Relaxed structures from a DFT study of the aqueous cleavage of the Si-F bond of Si(SiH3)3-F (a cluster model of silicon after a halogen's etch) by acid hydrolysis with H3O⁺; 3 further explicit waters

They can include metastable forms and fragments. Learned potentials proposed many of the starting structures.

The products' complex (1 F, 18 H, 4 O and 4 Si atoms, charge +1, singlet), relaxed in B3LYP-D4 in a continuum of water:
27
pbc="F F F"
Si -0.062 -0.016 2.047
Si -1.402 0.35 0.153
Si -3.161 -1.208 0.037
Si -2.201 2.563 0.126
F 3.571 0.553 0.102
O -0.357 0.121 -1.185
O 1.062 -2.231 -1.225
O 1.915 1.639 -1.205
O 2.976 -1.92 0.278
H -0.919 0.137 3.251
H 1.043 0.975 2.106
H 0.515 -1.385 2.03
H -2.629 -2.595 0.076
H -3.929 -1.024 -1.222
H -4.07 -1.001 1.195
H -1.061 3.517 0.172
H -2.989 2.819 -1.109
H -3.071 2.786 1.31
H 0.55 -1.386 -1.277
H -0.75 0.217 -2.07
H 2.82 1.054 -0.468
H 2.121 -2.063 -0.395
H 1.358 -2.426 -2.129
H 1.666 2.495 -0.818
H 1.085 1.096 -1.223
H 2.688 -2.125 1.187
H 3.231 -0.943 0.254
